1. CuIr (P4/nmm): r2SCAN volume per atom 13.0 Å³/atom
2. Bi₂TeS₂ (R3̄m), temperature: 300: r2SCAN+rVV10 c-axis phonon thermal conductivity κph at T = 300 K (Boltzmann transport equation, r²SCAN meta-GGA) 0.77 W m⁻¹ K⁻¹
3. Co₈TaTi₃ (R3m), (101̄1) slab: r2SCAN specific surface energy 2.53 J/m2
4. Cd₂RhTh (Cmcm), (113) slab: r2SCAN specific surface energy 1.22 J/m2
5. Ti₂ScN₂ (Immm): r2SCAN volumetric mass density 4.55 g/cm³, energy above the lowest-energy combination of other phases 48 meV atom⁻¹, cohesive energy Ec 6.29 eV per atom, total density of states (TDOS) at EF 0.51 per eV per atom
6. Zn₂SiS₄ (I4̄2m), bands: hse06, direction: fastest, kelvin: 300, field: 100, length: 50, mass: 0.375: ensemble Monte Carlo (on r2SCAN's valleys corrected by HSE06, with an input set by hand) (remark: with an input chosen by hand) electron ⟨v⟩ over the first 50 nm travelled at F = 100 kV/cm 0.76 10⁷ cm/s, Monte Carlo electron mobility along the field 110 cm²/Vs
7. hexagonal BaAl2O4 (P63): r2SCAN with the gap of HSE06, with independent particles 193 nm k value of the film 0.01, film n at 193 nm 1.95
8. Ba2CaCoV2F14 (C2/c): r2SCAN+U MFP above which phonons contribute half of κL at 300 K from the Boltzmann transport equation with r²SCAN+U 10.9 nm, four-phonon contribution to the total scattering rate of heat-carrying phonons at 300 K (BTE, r2SCAN+U) 11.9 %
9. Ga₃Pt₈Pr₃ (C2/m): linear response in r2SCAN electron-phonon coupling constant λ (r2SCAN) 0.38
10. Tl₃CdCa₄ (I4/mmm): the Boltzmann equation for a metal (on r2SCAN's electron-phonon coupling, with PBEsol's spin-orbit correction) electron MFP at 300 K (r²SCAN, incl. SOC correction if any) 5.5 nm, phonon contribution to the electrical resistivity at 300 K at the r2SCAN level, with any spin-orbit coupling (SOC) correction included 35.41 micro-ohm cm, electrical resistivity of a square nanowire 8 nm wide at 300 K (r2SCAN, with any SOC correction) 39.7 micro-ohm cm, electron transport relaxation time τtr at 300 K (Drude model, r2SCAN, incl. any SOC correction) 6.5 fs, resistivity anisotropy ρ_max/ρ_min 1.33, lowest principal resistivity ρ_min at 300 K (phonon scattering only) 29.49 micro-ohm cm
11. Ba2Fe2As4O11 (I4/mcm), gap: HSE06, wavelength: 589, thickness: 500: r2SCAN+U with independent particles and HSE06's gap difference in optical absorption threshold between polarizations 0.25 eV, absorption coefficient at 589 nm 0.00 per μm, theoretical maximum solar cell efficiency for a film 500 nm thick 0.2 %, independent-particle electronic dielectric constant 3.76, Abbe value 22.1
12. pyrite-type RhO₂: r2SCAN largest local moment 0.34 Bohr magnetons, Js 0.33 T, Fermi-level spin polarization magnitude 29 %, magnetic energy difference ΔE = E_other − EFM (lowest-energy other order) 32 meV per magnetic atom
13. Y₂PbSi₂Se₈ (Cc): HSE06 computed band-gap energy 2.46 eV
14. CaI₂ (P3̄m1): perturbation theory (r2SCAN) high-frequency dielectric constant used as input to AMSET 3.6
15. InTa7O19 (P-6c2): DD-r2SCANH with spin-orbit coupling computed band-gap energy 4.22 eV
16. Fe₄NaAs₂ (R3̄m), (0001) slab: r2SCAN specific surface energy 0.50 J/m2